AuPd5Ba8 (I-4) by DFT-r2SCAN => Fermi-level DOS projected onto Ba 5d orbitals (per eV per Ba atom) 0.76, Fermi-level DOS projected onto Pd 4d orbitals (per eV per Pd atom) 0.073, Fermi-level DOS projected onto Au 5d orbitals (per eV per Au atom) 0.031
Pt6Fe5Ge (Immm) by DFT-r2SCAN => V/N 14.1 A^3/atom